Simulation summary

Within r²SCAN+rVV10 shifted to the HSE06 gap, cesium terbium actinium selenide (Cs3TbAc2Se6) [C2/m, No. 12] is found to have a refractive index in the long-wavelength limit of 2.20, an electronic dielectric constant of 4.83, an index of refraction at 589 nm of 2.32, an optical birefringence (λ → ∞) of 0.071, a birefringence at 589 nm of 0.096 and a νd of 12.

strontium bismuth titanium oxide (SrBi2TiO6) [R3, No. 146] was studied in r²SCAN shifted to the HSE06 gap with spin–orbit coupling, where its refractive index in the long-wavelength limit equals 2.37, its electronic dielectric constant equals 5.60, its index of refraction at 589 nm equals 2.50, its optical birefringence (λ → ∞) equals 0.142, its birefringence at 589 nm equals 0.185 and its νd equals 12.

Within r²SCAN shifted to the HSE06 gap, Na2Yb2B2TeO10 [P21/c] is found to have a refractive index in the long-wavelength limit of 1.69, an electronic dielectric constant of 2.85, an index of refraction at 589 nm of 1.70, an optical birefringence (λ → ∞) of 0.026, a birefringence at 589 nm of 0.028 and a νd of 69.

Within r²SCAN+U+rVV10 shifted to the HSE06 gap, FeWO4Cl [P4/nmm, No. 129] is found to have a refractive index in the long-wavelength limit of 2.00, an electronic dielectric constant of 4.01, an index of refraction at 589 nm of 2.08, an optical birefringence (λ → ∞) of 0.073, a birefringence at 589 nm of 0.094 and a νd of 16.

Within r²SCAN+rVV10 shifted to the HSE06 gap, Pd(AsF6)2 [P-1, No. 2] is found to have a refractive index in the long-wavelength limit of 1.53, an electronic dielectric constant of 2.36, an index of refraction at 589 nm of 1.56, an optical birefringence (λ → ∞) of 0.082, a birefringence at 589 nm of 0.097 and a νd of 26.

KMn2O(HPO4)(PO4) [P21/m, No. 11] was studied in r²SCAN+U shifted to the HSE06 gap, where its refractive index in the long-wavelength limit equals 1.77, its electronic dielectric constant equals 3.14, its index of refraction at 589 nm equals 1.83, its optical birefringence (λ → ∞) equals 0.066, its birefringence at 589 nm equals 0.093 and its optical absorption edge at 1 μm⁻¹ (direct transitions only) equals 2.82 eV.

rubidium silver iron chloride (Rb2AgFeCl6) [Fm-3m, No. 225] was studied in r²SCAN+U+rVV10 shifted to the HSE06 gap, where its refractive index in the long-wavelength limit equals 2.04, its electronic dielectric constant equals 4.15, its index of refraction at 589 nm equals 2.33, its optical absorption edge at 1 μm⁻¹ (direct transitions only) equals 2.51 eV, its computed onset–gap separation (E_onset − E_gap) equals 0.46 eV and its optical absorption edge at 10 μm⁻¹ (direct transitions only) equals 2.56 eV.

sodium thallium chloride (Na2TlCl3) [Pmc21, No. 26] was studied in r²SCAN+rVV10 shifted to the HSE06 gap, where its refractive index in the long-wavelength limit equals 1.82, its electronic dielectric constant equals 3.32, its index of refraction at 589 nm equals 1.87, its optical birefringence (λ → ∞) equals 0.015, its birefringence at 589 nm equals 0.017 and its νd equals 24.

cesium osmium fluoride (CsOsF6) [R-3m, No. 166] was studied in r²SCAN shifted to the HSE06 gap, where its refractive index in the long-wavelength limit equals 1.56, its electronic dielectric constant equals 2.42, its index of refraction at 589 nm equals 1.57, its optical birefringence (λ → ∞) equals 0.013, its birefringence at 589 nm equals 0.014 and its νd equals 44.

Within r²SCAN shifted to the HSE06 gap, rubidium sodium zinc fluoride (Rb2NaZn2F7) [I4/mmm, No. 139] is found to have a refractive index in the long-wavelength limit of 1.45, an electronic dielectric constant of 2.11, an index of refraction at 589 nm of 1.46, an optical birefringence (λ → ∞) of 0.000, a birefringence at 589 nm of 0.000 and a νd of 95.

Rb2NaAsO4 [P21/m, No. 11] was studied in r²SCAN shifted to the HSE06 gap, where its refractive index in the long-wavelength limit equals 1.61, its electronic dielectric constant equals 2.59, its index of refraction at 589 nm equals 1.63, its optical birefringence (λ → ∞) equals 0.014, its birefringence at 589 nm equals 0.015 and its νd equals 55.

rubidium copper gold phosphide (Rb4CuAuP2) [C2/m, No. 12] was studied in r²SCAN+rVV10 shifted to the HSE06 gap, where its refractive index in the long-wavelength limit equals 2.49, its electronic dielectric constant equals 6.20, its index of refraction at 589 nm equals 3.00, its optical birefringence (λ → ∞) equals 0.517, its birefringence at 589 nm equals 1.010 and its optical absorption edge at 1 μm⁻¹ (direct transitions only) equals 2.19 eV.